We ran rev-vdW-DF2//r2SCAN+rVV10 on the reaction MoOCl(μ-O)* + H2 → MoHO(μ-O)* + HCl on Si(100)-(2×1), with one H on each dimer atom, carrying the product of Si-H* + MoO2Cl2 → Si-MoO2Cl* + HCl (with one of its O inserted into a bond of the surface) (1.18 nm² cell) (remark: not checked against measurements; a barrierless path may exist; a lower path may exist; a spin crossing wasn't calculated; a structure isn't fully relaxed; the precursor's own reaction is doubtful) and found that its ETS − E(separated reactants) is 1.21 eV.
When the reaction butanal → C4H7O* + H* (by C-H scission, on the surface's metal atoms) on pristine cubic TaN(100), distorted (lateral cell area 1.54 nm², under 10 Pa of gas) is calculated with transition-state theory on r2SCAN+rVV10 (remark: this method missed its lab check on sticking probabilities; a bond of the adsorbed molecule is much longer than in the gas; a lower path may exist; a structure isn't fully relaxed; assumes that the H is carried off; its electronic state is in doubt; the ideal slab's distortion is peculiar to this cell; with estimated vibrations), the log10(r_net / s⁻¹) per site at 150 °C, competing reactions neglected is -0.7, the log10(r_net / s⁻¹) per site at 250 °C, competing reactions neglected is 2.2, the log10(r_net / s⁻¹) per site at 350 °C, competing reactions neglected is 3.9 and the log10(r_net / s⁻¹) per site at 450 °C, competing reactions neglected is 4.3.